Within the study of a defect (r²SCAN, against HSE06's band edges), a missing F atom in CaF2 (Fm-3m) is found to have a defect formation energy at mid-gap under the most favorable growth conditions of -2.04 eV.
A missing Se atom in ordered Hg0.2Zn0.8Se (I-4) was studied in the study of a defect (r²SCAN+rVV10, against HSE06's band edges), where its defect formation energy at mid-gap under the most favorable growth conditions equals 1.87 eV.
Within the study of a defect (r²SCAN+rVV10, against HSE06's band edges, with one trapped carrier's self-interaction removed), Ca on Lu's site in Lu3RhO6 (R-3) is found to have a defect formation energy at mid-gap under the most favorable growth conditions of -0.33 eV.
Within the study of a defect (r²SCAN, against HSE06's band edges), antisite Be on the Si sublattice in Be15SiB2C6 (P-4m2) is found to have a defect formation energy at mid-gap under the most favorable growth conditions of -0.90 eV.